Within HSE06 ΔSCF on r2SCAN geometries, a F–Mg defect pair (F_O–Mg_Sc) in cubic Sc2O3 (charge 0, on the Sc site with 6 O at 2.12 Å, atom: Mg with 5 O at 2.04 to 2.11 Å and 1 F at 2.20 Å, part of the defect) (remark: such values missed their lab check, which had only other elements; the frozen core may make Mg's shifts 10 to 20% too large) is found to have a Mg 2p core-level binding energy shift relative to substitutional Mg on the Sc site in charge state -1 of 0.48 eV.